Simulation summary

According to HSE06, AuLaSi in No. 194 has a bulk modulus of 94 GPa.